Computed values

* CoMn2S4 (Imma): r²SCAN magnetic moment 0.0 μB/atom
* Y3BBi (Cmmm): r2SCAN+rVV10 magnetic moment 0.1 μB/atom
* La2CoPdO6 (P21/c): r2SCAN+U magnetic moment 0.0 μB/atom
* Ca2CrAl3 (P63/mmc): r²SCAN magnetic moment 0.0 μB/atom
* Rb2LiPuBr6 (P21/c): r2SCAN+U magnetic moment 0.5 μB/atom
* MnCl2·H2O (Pnma): r2SCAN+U+rVV10 magnetic moment 0.0 μB/atom
* BaCr2Nb2O11 (C2): r2SCAN+U magnetic moment 0.0 μB/atom
* La2NpS5 (Pnma): r²SCAN magnetic moment 0.0 μB/atom
* TaNb4V (P-3m1): r²SCAN magnetic moment 0.3 μB/atom
* NaHfVSe4 (Cm): r2SCAN+rVV10 magnetic moment 0.0 μB/atom
* Li4CoMnO6 (C2): r2SCAN+U magnetic moment 0.0 μB/atom
* strontium copper borate (SrCu2(BO3)2) (I4/mcm): r2SCAN+U magnetic moment 0.0 μB/atom